Formula	System	Theory	Normal kinetic energy of GeH at 18.22 fs [eV]	Normal kinetic energy of GeH at 35.04 fs [eV]	Normal kinetic energy of GeH at 57.9 fs [eV]	Normal kinetic energy of GeH at 86.99 fs [eV]	Normal kinetic energy of GeH at 119.75 fs [eV]	Normal kinetic energy of GeH at 160.01 fs [eV]
hydrogen-terminated Si0.5Ge0.5 (100) in the 2×1 reconstruction with singly capped dimer atoms	recoil ejection of GeH from the surface, kick 50° from the outward normal at a random open azimuth to the group GeH as a whole, which has 2 Ge-Ge and 1 Ge-Si bonds to the surface and whose Ge lies 1.45 Å below the highest atom, 1.22 nm² cell at 0 K, one trajectory after a recoil of 9.039 eV	r2SCAN molecular dynamics	3.19	2.36	1.49	0.94	0.70	0.52